Computed values

When a Si atom (bonded to N and 3 C) of gaseous (diethylamino)trimethylsilane (SiMe3(NEt2)) (isolated molecule) is calculated with r2SCAN on r2SCAN+rVV10 geometries, the Si Bader charge (ground state) is 2.88 e and the Bader atomic charge q(Si) in the core-hole final state, hole charge counted is 2.22 e. We ran r2SCAN on r2SCAN+rVV10 geometries on a surface Si atom (bonded to 4 O, and to O of the adsorbate; 1.5 Å below the adsorbate-free surface's top heavy atom) beside intact adsorbed SiMe3(OEt) on dried non-crystalline SiO2 with strained, surface-exposed Si and free OH at an areal density of 1.4 nm⁻² (coverage 0.69 × 10¹⁴ cm⁻²) (remark: one small patch, and a learned potential made the glass; the surface is metastable, as it has a lower form) and found that its Si Bader charge (ground state) is 3.23 e and its Bader atomic charge q(Si) in the core-hole final state, hole charge counted is 3.35 e. We ran r2SCAN on r2SCAN+rVV10 geometries on a Si atom (bonded to 4 O) of gaseous tetramethoxysilane (Si(OMe)4) (in the isolated-molecule limit) and found that its Si Bader charge (ground state) is 3.19 e and its Bader atomic charge q(Si) in the core-hole final state, hole charge counted is 3.42 e. When a surface Si atom (bonded to H and 2 Si, and to O of the adsorbate; 1.4 Å below the adsorbate-free surface's top heavy atom) beside reacted MeSO3H (split into CH4O2S (with no bond to the surface) and O (on Si)) on Si(100)-(2×1), with one OH and one H on each dimer, and every OH on the same side of the row (coverage 0.85 per nm²) is calculated with r2SCAN on r2SCAN+rVV10 geometries (remark: other products may be lower), the Si Bader charge (ground state) is 1.54 e and the Bader atomic charge q(Si) in the core-hole final state, hole charge counted is 0.50 e. When a Si atom (in Cl5Si2; bonded to 2 Cl and Si, and to O of the surface) of reacted Si2Cl6 (split into Cl5Si2 (on O) and Cl (with no bond to the surface)) on am-HfO2 with a surface OH concentration of 6.7 per nm² (coverage 0.84 × 10¹⁴ cm⁻²) is calculated with r2SCAN on r2SCAN+rVV10 geometries (remark: one small patch, and a learned potential made the glass; other products may be lower), the Si Bader charge (ground state) is 2.45 e, the Bader atomic charge q(Si) in the core-hole final state, hole charge counted is 1.71 e and the screening electrons gained by the adsorbate with the core hole (Bader count, which overstates charge transfer) is 0.27. When a Si atom (bonded to 2 N and 2 C) of intact adsorbed SiMe2(NMe2)2 on pristine CoSi2(111) terminated by a complete Si–Co–Si triple layer (coverage 0.91 × 10¹⁴ cm⁻²) is calculated with r2SCAN on r2SCAN+rVV10 geometries (remark: the hole is probably overscreened in this small cell), the Bader atomic charge q(Si) in the core-hole final state, hole charge counted is 2.15 e and the screening electrons gained by the adsorbate with the core hole (Bader count, which overstates charge transfer) is 0.48. When a surface Si atom (bonded to 3 N, and to P of the adsorbate; 0.1 Å below the adsorbate-free surface's top heavy atom) beside reacted PH3 (split into PH2 (on Si) and H (on N)) on bare β-Si3N4(0001) (coverage 0.67 per nm²) is calculated with r2SCAN on r2SCAN+rVV10 geometries (remark: the surface is metastable, as it has a lower form; other products may be lower), the Si Bader charge (ground state) is 2.82 e and the Bader atomic charge q(Si) in the core-hole final state, hole charge counted is 2.19 e. We ran r²SCAN on interstitial F in 4H-SiC in P63mc (4H polytype, charge +1, atom: Si with 1 F at 1.68 Å and 3 C at 1.83 to 1.85 Å, 1.7 Å from the defect) and found that its net Bader charge on Si in the ground state is 2.83 e and its Δq_Bader(Si) relative to the pristine bulk is 0.09 e. When a Si atom (bonded to 3 H and N) of intact adsorbed trisilylamine on clean (010)-oriented NiSi surface (Pnma convention, b shorter than a and c) (coverage 0.89 × 10¹⁴ cm⁻²) is calculated with r2SCAN on r2SCAN+rVV10 geometries (remark: the thin slab distorts; the surface is metastable, as it has a lower form; partly dissociated, with a bond stretched by over 18%; at best metastable, as a reacted form is lower), the Si Bader charge (ground state) is 2.69 e, the Bader atomic charge q(Si) in the core-hole final state, hole charge counted is 1.84 e and the screening electrons gained by the adsorbate with the core hole (Bader count, which overstates charge transfer) is 0.64. We ran r2SCAN on r2SCAN+rVV10 geometries on a Si atom (in H5NSi3; bonded to H and N, and to 3 Co of the surface) of reacted trisilylamine (split into H8NSi3 (on Co) and H (on Co)) on clean Co(0001) surface (coverage 1.19 × 10¹⁴ cm⁻²) (remark: other products may be lower) and found that its Si Bader charge (ground state) is 2.22 e, its Bader atomic charge q(Si) in the core-hole final state, hole charge counted is 1.19 e and its screening electrons gained by the adsorbate with the core hole (Bader count, which overstates charge transfer) is 1.66. When a Si atom (bonded to O and 3 C) of intact adsorbed SiMe3(OH) on bare (110) face of RuAl (coverage 1.00 × 10¹⁴ cm⁻²) is calculated with r2SCAN on r2SCAN+rVV10 geometries, the Si Bader charge (ground state) is 2.89 e. We ran r2SCAN on r2SCAN+rVV10 geometries on a Si atom (bonded to 2 Cl, and to 2 Ni of the surface) of intact adsorbed SiH2Cl2 on bare (110) face of NiAl (coverage 1.08 × 10¹⁴ cm⁻²) (remark: partly dissociated, with a bond stretched by over 18%) and found that its Si Bader charge (ground state) is 1.95 e, its Bader atomic charge q(Si) in the core-hole final state, hole charge counted is 0.89 e and its screening electrons gained by the adsorbate with the core hole (Bader count, which overstates charge transfer) is 1.60. When the (V_O + V_Si) complex in sinoite (Si2N2O) (in the q = -2 charge state) is calculated with r²SCAN (remark: the vacancy's electrons may be shared out unevenly), the average Bader charge of 2 Si atoms 3.3 Å from the defect center is 3.11 e, the atoms-in-molecules (AIM) charge of one silicon atom 3.5 Å from the defect's center is 3.10 e, the average Bader charge of 2 N atoms 3.5 Å from the defect center is -2.29 e and the atoms-in-molecules (AIM) charge of one silicon atom 3.8 Å from the defect's center is 3.13 e. When a Si atom (bonded to 3 O at 1.62 to 1.72 Å and 1 Si at 2.36 Å; 1.3 Å from the defect's centre; 3.5 Å into the amorphous SiO2 from the electrode's outer plane) at an O vacancy (3.8 Å into the amorphous SiO2 from the electrode's outer plane) in a stack of amorphous SiO2 between TiN(001) electrodes with 1.7 more O per nm² is calculated with r²SCAN (remark: one small model of the interface), the Si Bader charge (ground state) is 2.41 e and the number of screening electrons drawn onto the core-hole atom in states within roughly 1 eV of the Fermi energy is 0.10. When a surface Si atom (bonded to 4 Ti and Si, and to Ru of the adsorbate; 0.1 Å above the adsorbate-free surface's top heavy atom) beside intact adsorbed RuCp2 on bare TiSi2 (001) substrate (C54 phase) (coverage 0.64 × 10¹⁴ cm⁻²) is calculated with r2SCAN on r2SCAN+rVV10 geometries (remark: the thin slab distorts; the surface is metastable, as it has a lower form; partly dissociated, with a bond stretched by over 18%), the Si Bader charge (ground state) is -0.18 e and the Bader atomic charge q(Si) in the core-hole final state, hole charge counted is -0.87 e. When a Si atom (in C3H9Si; bonded to 3 C, and to O of the surface) of reacted SiMe3Cl (split into C3H9Si (on O) and Cl (on Zn)) on hydroxylated wurtzite ZnO(0001) with a bridging OH density of 5.6 × 10¹⁴ cm⁻² (coverage 0.92 × 10¹⁴ cm⁻²) is calculated with r2SCAN on r2SCAN+rVV10 geometries (remark: the slab has an unscreened polarization field; other products may be lower), the Si Bader charge (ground state) is 2.92 e, the Bader atomic charge q(Si) in the core-hole final state, hole charge counted is 2.29 e and the screening electrons gained by the adsorbate with the core hole (Bader count, which overstates charge transfer) is 0.27.